Simulation summary

When P_O in MgO2Zn (Pmc2_1) (chemically ordered alloy, host site 2a with 2 Mg/2 Zn coordination, d_avg = 1.98 Å) is calculated with HSE06 hybrid DFT (remark: not checked against measurements), the ZPL energy for hole capture by the -1 charge state is 2.75 eV, the lattice relaxation energy for hole capture by the -1 charge state is 0.79 eV, the average phonon energy ⟨ħω⟩ for hole trapping at a defect of charge -1 is 53 meV, the lower bound on the Huang–Rhys factor S for hole capture in charge state -1 is 14.9, the classical activation energy for non-radiative capture of a hole by the defect with charge -1 is 1.22 eV and the PL band maximum ħω_max for radiative capture of a VBM hole in charge state -1 is 1.96 eV. When Rh on Zn's site in MgZn3Se4 (P-43m) (an ordered alloy) is calculated with DD-RSH-CAM, the ZPL energy for hole capture by the -1 charge state is 2.49 eV, the lattice relaxation energy for hole capture by the -1 charge state is 0.38 eV, the average phonon energy ⟨ħω⟩ for hole trapping at a defect of charge -1 is 21 meV, the lower bound on the Huang–Rhys factor S for hole capture in charge state -1 is 17.9, the classical activation energy for non-radiative capture of a hole by the defect with charge -1 is 2.93 eV and the PL band maximum ħω_max for radiative capture of a VBM hole in charge state -1 is 2.11 eV. We ran r2SCAN with HSE06 band edges on Bi_S in sphalerite (SZn) (remark: this method missed its lab check on levels) and found that its ZPL energy for hole capture by the -1 charge state is 1.87 eV, its lattice relaxation energy for hole capture by the -1 charge state is 0.36 eV, its average phonon energy ⟨ħω⟩ for hole trapping at a defect of charge -1 is 28 meV, its lower bound on the Huang–Rhys factor S for hole capture in charge state -1 is 12.8, its classical activation energy for non-radiative capture of a hole by the defect with charge -1 is 1.61 eV and its emission linewidth at 300 K for hole capture by the -1 charge state is 0.33 eV. We ran HSE06 hybrid DFT on Pd_Si in Si and found that its ZPL (e⁻ capture at q = +1) is 0.77 eV. When interstitial Pd in Dy2O3 (Ia-3) is calculated with DD-RSH-CAM (remark: a lower state may be missing; this method missed its lab check on levels), the ZPL (e⁻ capture at q = +2) is 3.83 eV, the lattice reorganization energy λ (e⁻ capture, initial q = +2) is 1.36 eV, the ⟨ħω⟩ (e⁻ capture, initial q = +2) is 61 meV, the lower-bound Huang-Rhys factor for capture of an electron by the defect with charge +2 is 22.4, the classical activation energy for non-radiative electron capture by a centre of charge +2 is 1.12 eV and the peak photon energy emitted if electron capture by the +2 charge state is radiative is 2.47 eV. When Pt on Al's site in Al7BN8 (Cm) (an ordered alloy, on the 4b site with 4 N neighbours at a mean 1.90 Å) is calculated with r2SCAN with HSE06 band edges, the ZPL energy for hole capture by the -1 charge state is 2.79 eV, the lattice relaxation energy for hole capture by the -1 charge state is 1.06 eV, the average phonon energy ⟨ħω⟩ for hole trapping at a defect of charge -1 is 49 meV, the lower bound on the Huang–Rhys factor S for hole capture in charge state -1 is 21.4, the classical activation energy for non-radiative capture of a hole by the defect with charge -1 is 0.71 eV and the emission linewidth at 300 K for hole capture by the -1 charge state is 0.62 eV. We ran DD-RSH-CAM on Ta on Zn's site in Zn4SeS3 (P-43m) (an ordered alloy) and found that its ZPL (e⁻ capture at q = +2) is 2.28 eV, its lattice reorganization energy λ (e⁻ capture, initial q = +2) is 0.35 eV, its ⟨ħω⟩ (e⁻ capture, initial q = +2) is 35 meV, its lower-bound Huang-Rhys factor for capture of an electron by the defect with charge +2 is 9.9, its classical activation energy for non-radiative electron capture by a centre of charge +2 is 2.66 eV and its peak photon energy emitted if electron capture by the +2 charge state is radiative is 1.93 eV. When In_Ge in Ge4S3Se (P-1) (ordered alloy, Wyckoff position 2i, coordinated by 3 S at an average distance of 2.44 Å) is calculated with DD-RSH-CAM (remark: a charge may not be stable; this method missed its lab check on levels), the ZPL (e⁻ capture at q = 0) is 0.94 eV, the lattice reorganization energy λ (e⁻ capture, initial q = 0) is 0.27 eV, the ⟨ħω⟩ (e⁻ capture, initial q = 0) is 27 meV, the lower-bound Huang-Rhys factor for capture of an electron by the defect with charge 0 is 9.9, the classical activation energy for non-radiative electron capture by a centre of charge 0 is 0.42 eV and the peak photon energy emitted if electron capture by the 0 charge state is radiative is 0.67 eV. We ran r2SCAN with HSE06 band edges on Ir_Sr in orthorhombic Bi2O9SrTa2 (Cmc2_1) and found that its ZPL (e⁻ capture at q = +2) is 2.13 eV, its lattice reorganization energy λ (e⁻ capture, initial q = +2) is 1.12 eV, its ⟨ħω⟩ (e⁻ capture, initial q = +2) is 58 meV, its classical activation energy for non-radiative electron capture by a centre of charge +2 is 0.23 eV and its free-to-bound emission linewidth at 300 K (electron capture in charge state +2) is 0.67 eV. We ran r2SCAN+rVV10 with HSE06 band edges on Sn_S in Ge4SSe3 (P-1) (alloy with an ordered atomic arrangement) (remark: a lower state may be missing; a charge may not be stable) and found that its ZPL (e⁻ capture at q = 0) is 0.74 eV, its lattice reorganization energy λ (e⁻ capture, initial q = 0) is 0.24 eV, its ⟨ħω⟩ (e⁻ capture, initial q = 0) is 16 meV, its lower-bound Huang-Rhys factor for capture of an electron by the defect with charge 0 is 15.4, its classical activation energy for non-radiative electron capture by a centre of charge 0 is 0.25 eV and its free-to-bound emission linewidth at 300 K (electron capture in charge state 0) is 0.27 eV. We ran HSE06 hybrid DFT on Pt on Ga's site in GaAl3P4 (P-43m) (an ordered alloy) and found that its ZPL energy for hole capture by the -1 charge state is 1.28 eV, its lattice relaxation energy for hole capture by the -1 charge state is 0.26 eV, its average phonon energy ⟨ħω⟩ for hole trapping at a defect of charge -1 is 35 meV, its lower bound on the Huang–Rhys factor S for hole capture in charge state -1 is 7.5, its classical activation energy for non-radiative capture of a hole by the defect with charge -1 is 0.99 eV and its PL band maximum ħω_max for radiative capture of a VBM hole in charge state -1 is 1.02 eV. We ran r2SCAN with HSE06 band edges on Ti_i in AlInP2 (P-4m2) (remark: a lower state may be missing; a charge may not be stable) and found that its ZPL (e⁻ capture at q = +2) is 1.41 eV, its lattice reorganization energy λ (e⁻ capture, initial q = +2) is 0.63 eV and its free-to-bound emission linewidth at 300 K (electron capture in charge state +2) is 0.43 eV. We ran r2SCAN with HSE06 band edges on Ru_C in CN4Si2 (Aea2) and found that its ZPL (e⁻ capture at q = 0) is 3.06 eV, its lattice reorganization energy λ (e⁻ capture, initial q = 0) is 1.61 eV, its ⟨ħω⟩ (e⁻ capture, initial q = 0) is 50 meV, its lower-bound Huang-Rhys factor for capture of an electron by the defect with charge 0 is 32.1, its classical activation energy for non-radiative electron capture by a centre of charge 0 is 0.33 eV and its free-to-bound emission linewidth at 300 K (electron capture in charge state 0) is 0.77 eV. We ran r2SCAN with HSE06 band edges + a polaron self-interaction correction on B_In in Al7InN8 (Cm) (alloy with an ordered atomic arrangement) and found that its ZPL (e⁻ capture at q = +1) is 3.66 eV, its lattice reorganization energy λ (e⁻ capture, initial q = +1) is 1.21 eV, its ⟨ħω⟩ (e⁻ capture, initial q = +1) is 59 meV, its lower-bound Huang-Rhys factor for capture of an electron by the defect with charge +1 is 20.6, its classical activation energy for non-radiative electron capture by a centre of charge +1 is 1.25 eV and its free-to-bound emission linewidth at 300 K (electron capture in charge state +1) is 0.69 eV. When Mn_i in c-BN is calculated with r2SCAN with HSE06 band edges (remark: a lower state may be missing; an unsure finite-size correction), the ZPL (e⁻ capture at q = +2) is 4.71 eV, the lattice reorganization energy λ (e⁻ capture, initial q = +2) is 0.76 eV, the ⟨ħω⟩ (e⁻ capture, initial q = +2) is 99 meV, the classical activation energy for non-radiative electron capture by a centre of charge +2 is 5.08 eV and the free-to-bound emission linewidth at 300 K (electron capture in charge state +2) is 0.66 eV. When Mn_Al in AlGa3P4 (P-43m) (alloy with an ordered atomic arrangement) is calculated with r2SCAN with HSE06 band edges (remark: this method missed its lab check on levels), the ZPL (e⁻ capture at q = 0) is 1.59 eV, the lattice reorganization energy λ (e⁻ capture, initial q = 0) is 0.23 eV, the ⟨ħω⟩ (e⁻ capture, initial q = 0) is 31 meV, the lower-bound Huang-Rhys factor for capture of an electron by the defect with charge 0 is 7.2, the classical activation energy for non-radiative electron capture by a centre of charge 0 is 2.06 eV and the free-to-bound emission linewidth at 300 K (electron capture in charge state 0) is 0.27 eV. When Ir_B in cubic AsB (F-43m) is calculated with DD-RSH-CAM, the ZPL (e⁻ capture at q = +1) is 1.08 eV. We ran DD-RSH-CAM on Er_Mg in tetragonal F2Mg (remark: a lower state may be missing; this method missed its lab check on levels) and found that its ZPL energy for hole capture by the 0 charge state is 12.27 eV, its lattice relaxation energy for hole capture by the 0 charge state is 1.65 eV, its average phonon energy ⟨ħω⟩ for hole trapping at a defect of charge 0 is 58 meV, its lower bound on the Huang–Rhys factor S for hole capture in charge state 0 is 28.2, its classical activation energy for non-radiative capture of a hole by the defect with charge 0 is 17.09 eV and its PL band maximum ħω_max for radiative capture of a VBM hole in charge state 0 is 10.62 eV. When Cu on Mg's site in MgZnSe2 (P-4m2) (an ordered alloy) is calculated with r2SCAN+rVV10 with HSE06 band edges (remark: this method missed its lab check on levels), the ZPL (e⁻ capture at q = 0) is 1.73 eV, the lattice reorganization energy λ (e⁻ capture, initial q = 0) is 0.24 eV, the ⟨ħω⟩ (e⁻ capture, initial q = 0) is 27 meV, the lower-bound Huang-Rhys factor for capture of an electron by the defect with charge 0 is 8.6, the classical activation energy for non-radiative electron capture by a centre of charge 0 is 2.35 eV and the free-to-bound emission linewidth at 300 K (electron capture in charge state 0) is 0.27 eV. We ran r2SCAN with HSE06 band edges + a polaron self-interaction correction on Y_Al in rhombohedral AlLaO3 and found that its ZPL (e⁻ capture at q = +1) is 4.64 eV, its lattice reorganization energy λ (e⁻ capture, initial q = +1) is 1.20 eV, its ⟨ħω⟩ (e⁻ capture, initial q = +1) is 60 meV, its lower-bound Huang-Rhys factor for capture of an electron by the defect with charge +1 is 20.0, its classical activation energy for non-radiative electron capture by a centre of charge +1 is 2.46 eV and its free-to-bound emission linewidth at 300 K (electron capture in charge state +1) is 0.70 eV. We ran DD-RSH-CAM on Ta_i in luzonite AlAs4Ga3 (alloy with an ordered atomic arrangement) (remark: a lower state may be missing; this method missed its lab check on levels) and found that its ZPL energy for hole capture by the +1 charge state is 0.95 eV, its lattice relaxation energy for hole capture by the +1 charge state is 0.15 eV, its average phonon energy ⟨ħω⟩ for hole trapping at a defect of charge +1 is 24 meV, its lower bound on the Huang–Rhys factor S for hole capture in charge state +1 is 6.4, its classical activation energy for non-radiative capture of a hole by the defect with charge +1 is 1.05 eV and its PL band maximum ħω_max for radiative capture of a VBM hole in charge state +1 is 0.80 eV. We ran HSE06 hybrid DFT on Ti_Zn in MgSe8Zn7 (F-43m) (ordered compound, not a random alloy, Wyckoff site 4b, 4 × Se at d_avg = 2.47 Å) (remark: this method missed its lab check on levels) and found that its ZPL energy for hole capture by the 0 charge state is 1.42 eV, its lattice relaxation energy for hole capture by the 0 charge state is 0.31 eV, its average phonon energy ⟨ħω⟩ for hole trapping at a defect of charge 0 is 25 meV, its lower bound on the Huang–Rhys factor S for hole capture in charge state 0 is 12.5, its classical activation energy for non-radiative capture of a hole by the defect with charge 0 is 0.98 eV and its PL band maximum ħω_max for radiative capture of a VBM hole in charge state 0 is 1.11 eV. When Al-site Bi in cubic Al4Sb3As (#215) (alloy with an ordered atomic arrangement) is calculated with HSE06 hybrid DFT, the ZPL (e⁻ capture at q = +1) is 0.85 eV, the lattice reorganization energy λ (e⁻ capture, initial q = +1) is 0.11 eV, the ⟨ħω⟩ (e⁻ capture, initial q = +1) is 28 meV, the lower-bound Huang-Rhys factor for capture of an electron by the defect with charge +1 is 3.8, the classical activation energy for non-radiative electron capture by a centre of charge +1 is 1.27 eV and the peak photon energy emitted if electron capture by the +1 charge state is radiative is 0.74 eV. When Pd on Ta's site in B-Ta2O5 (C2/c) is calculated with HSE06 hybrid DFT, the ZPL energy for hole capture by the -2 charge state is 2.52 eV, the lattice relaxation energy for hole capture by the -2 charge state is 1.12 eV, the average phonon energy ⟨ħω⟩ for hole trapping at a defect of charge -2 is 75 meV, the lower bound on the Huang–Rhys factor S for hole capture in charge state -2 is 14.9, the classical activation energy for non-radiative capture of a hole by the defect with charge -2 is 0.44 eV and the PL band maximum ħω_max for radiative capture of a VBM hole in charge state -2 is 1.40 eV.